| Formula | System | Theory | Remark | Result |
|---|---|---|---|---|
| bare Rh(111) slab | Cl atom (bonded to 3 Rh of the surface) of adsorbed atomic Cl, coverage 1.01 per nm² | RPBE ΔSCF on r²SCAN+rVV10 geometries | - | core-level Cl 2p3/2 binding energy (from the Fermi level, calibrated to one measured line) 198.73 eV |
| (2×2)-O/Ru(0001) (0.25 ML, hcp hollow) | Cl atom (in ClMoO2; bonded to Mo) of reacted MoO2Cl2 (split into ClMoO2 (on O and Ru) and Cl (on Ru)), coverage 0.99 per nm² | RPBE ΔSCF on r²SCAN+rVV10 geometries | its lab check passed, but had no case like this; other products may be lower | core-level Cl 2p3/2 binding energy (from the Fermi level, calibrated to one measured line) 198.39 eV |
| β-Si3N4(0001) with 6.0 NH2 and 6.0 NH per nm² | Cl atom (bonded to Al; accepting an H bond from N; one of 2 alike) of intact adsorbed AlMeCl2, coverage 0.67 per nm² | PBEsol ΔSCF on r²SCAN+rVV10 geometries | its lab check passed, but had no case like this | core-level Cl 2p3/2 binding energy (from the vacuum level of the adsorbate-free surface, calibrated to one measured line) 202.92 eV |
| dried amorphous SiO₂ surface with strained, exposed Si and a free OH density of 1.4 nm⁻² | Cl atom (bonded to Si of the surface) of reacted HfCl4 (split into Cl3Hf (on O) and Cl (on Si)), coverage 0.69 per nm² | PBEsol ΔSCF on r²SCAN+rVV10 geometries | its lab check passed, but had no case like this; one small patch, and a learned potential made the glass; the surface is metastable, as it has a lower form; other products may be lower | core-level Cl 2p3/2 binding energy (from the vacuum level of the adsorbate-free surface, calibrated to one measured line) 205.96 eV |
| clean NiSi(010) slab (Miller indices referred to the Pnma cell with b shortest) | Cl atom (in Cl3Si; bonded to Si; one of 2 alike) of reacted SiCl4 (split into Cl3Si (on Ni and Si) and Cl (on Si)), coverage 0.89 per nm² | r²SCAN ΔSCF on r²SCAN+rVV10 geometries | its lab check passed, but had no case like this; the thin slab distorts; the surface is metastable, as it has a lower form; other products may be lower | core-level Cl 2p3/2 binding energy (from the Fermi level, calibrated to one measured line) 199.64 eV |
| bare Mo(110) slab | Cl atom (bonded to 3 Mo of the surface) of the adsorbed product of the step SiCl4 → SiCl3* + Cl*, coverage 0.89 per nm² | r²SCAN ΔSCF on r²SCAN+rVV10 geometries | its lab check passed, but had no case like this; the product may have lower forms | core-level Cl 2p3/2 binding energy (from the Fermi level, calibrated to one measured line) 199.39 eV |
| NiAl(110) (clean surface) | Cl atom (in Cl2Ga; bonded to Ga, and to Al of the surface) of reacted GaCl3 (split into Cl2Ga (on Al and Ni) and Cl (on Al and Ni)), coverage 1.08 per nm² | RPBE ΔSCF on r²SCAN+rVV10 geometries | its lab check passed, but had no case like this; other products may be lower | core-level Cl 2p3/2 binding energy (from the Fermi level, calibrated to one measured line) 198.64 eV |
| hydroxylated α-Al2O3(0001), with 15.3 bridging OH per nm² | Cl atom (in Cl3Hf; bonded to Hf; accepting an H bond from O; Cl-Hf 2.40 Å; one of 2 alike) of the adsorbed product of the step O-H* + HfCl4 → O-HfCl3* + HCl, coverage 0.73 per nm² | HSE06 ΔSCF on r²SCAN+rVV10 geometries | its lab check passed, but had no case like this; the product may have lower forms | core-level Cl 2p3/2 binding energy (from the vacuum level of the adsorbate-free surface, calibrated to one measured line) 202.86 eV |